First-principles data

harmonic transition-state theory on r2SCAN+rVV10//rev-vdW-DF2 gives Rh(CH2CHCH2)3* → Rh(CH2CHCH2)2* + CH2CHCH2* on Rh(211) with 2.2 CH2CHCH2/nm² preadsorbed (1.78 nm² cell) (remark: the same calculation in rev-vdW-DF2 missed its lab check on clean surfaces' barriers; no saddle, as the path falls straight to the products; the slab's lower magnetic state isn't used; may be too fast, as any rise to the separated fragments isn't counted) a log10 kf(200 °C) in s⁻¹ of 12.2, a log10 kf(300 °C) in s⁻¹ of 12.3, a log10 kf(400 °C) in s⁻¹ of 12.4 and a log₁₀ of the reaction probability per gas-surface collision at 300 °C, without blocking by the layer of 0.0.

harmonic transition-state theory on optB88-vdW//rev-vdW-DF2 predicts that the decomposition of surface-bound CF2O to surface-bound CFO and fluorine adatom on Ir(100) (remark: the same calculation in rev-vdW-DF2 missed its lab check on barriers) has a log10 kf(200 °C) in s⁻¹ of 11.9, a log10 kf(300 °C) in s⁻¹ of 11.9, a log10 kf(400 °C) in s⁻¹ of 12.0, a log10 kb (s⁻¹ per site, unit coverages) at 300 °C of 3.8 and a reactive sticking coefficient at 300 °C (log10) of -0.1.